DFT results

Q: What does optB88-vdW give for Li substituting for Ga in Ca2Cu3Ga2 (C2/m) (1 in 8)?
A: The electronic density of states near the Fermi level (within about 0.4 eV) is 0.476 states/eV per atom.

Q: What does DFT-PBEsol give for the (100) facet of CaSc2Pd2 (P4/mbm) (3.9 Å film)?
A: The surface energy per unit area is 1.3 J/m^2.